First-principles data

At the HSE06 ΔSCF on r2SCAN+rVV10 geometries level, a C atom (in C2H8NOSi; bonded to 3 H and N; one of 2 alike) of the adsorbed product of the step O-SiH(NMe2)2* + H2O → O-SiH(NMe2)(OH)* + HNMe2 (earlier: SiH(NMe2)3 binds at O-H and loses NMe2 as HNMe2) on (101)-oriented α-cristobalite SiO2 with a single-silanol surface concentration of 4.9 × 10¹⁴ cm⁻² (areal coverage of 0.61 per square nanometer) (remark: not checked against measurements; the product may have lower forms) shows a C 1s CLS (ref.: C bonded to 3 H and N in SiH(NMe2)3 gas) of 0.17 eV.

At the r2SCAN ΔSCF on r2SCAN+rVV10 geometries level, a C atom (bonded to H and 2 C; one of 4 alike) of intact adsorbed HfCp2Cl2 on hydroxylated (-111) surface of monoclinic ZrO2 with 4.5 bridging OH groups per nm² (areal coverage of 0.75 per square nanometer) (remark: not checked against measurements; partly dissociated, with a bond stretched by over 18%; at best metastable, as a reacted form is lower; a bond of the surface opens) shows a core-level C 1s binding-energy shift (relative to C bonded to H, 2 C and Hf in gaseous HfCp2Cl2) of -2.31 eV, an initial-state part of the C 1s shift (relative to C bonded to H, 2 C and Hf in gaseous HfCp2Cl2) of -1.35 eV and a final-state (screening) part of the C 1s shift (relative to C bonded to H, 2 C and Hf in gaseous HfCp2Cl2) of -0.96 eV.

At the HSE06 ΔSCF on r2SCAN+rVV10 geometries level, a C atom (in C4F5; bonded to F and 2 C, and to N of the surface) of reacted octafluorocyclobutane (split into C4F5 (on N and Si) and 3 × F (on Si)) on bare β-Si3N4(0001) (coverage 0.67 per nm²) (remark: not checked against measurements; the surface is metastable, as it has a lower form; other products may be lower) shows a core-level C 1s binding-energy shift (relative to C bonded to 2 F and 2 C in gaseous C4F8) of -2.09 eV.

At the HSE06 ΔSCF on r2SCAN+rVV10 geometries level, a C atom (bonded to H, 2 C and Ru; one of 8 alike) of intact adsorbed RuCp2 on bare (001) surface of monoclinic HfO2 (areal coverage of 0.95 per square nanometer) (remark: not checked against measurements; the surface is metastable, as it has a lower form; a bond of the surface opens) shows a core-level C 1s binding-energy shift (relative to C bonded to H, 2 C and Ru in gaseous RuCp2) of 0.58 eV.